DFT results

the reaction NH3* + Br* → NH2* + HBr* on Si/Ti-terminated C54-TiSi2(131) (axes a < b < c) by RPBE//rev-vdW-DF2 => transition-state energy relative to the separately adsorbed reactants 2.35 eV